Computed values

We ran r2SCAN on an In atom (bonded to 5 O; 3.24 Å from the defect) at interstitial H (charge +1; as a hydroxyl; nearest metals Ga at 2.4 Å, Zn at 2.5 Å, Zn at 2.7 Å, Zn at 2.8 Å and Ga at 3.0 Å) in non-crystalline InGaZnO4 (remark: not checked against measurements; a learned potential made the glass; without the cell's charged background, about 0.2 eV higher per unit of positive charge; with the core hole its sign may differ) and found that its In 1s binding energy shift in the initial-state approximation, relative to the In mean in the pristine film is 0.05 eV and its change in the atom's initial-state In 1s binding energy on introducing the defect is 0.08 eV.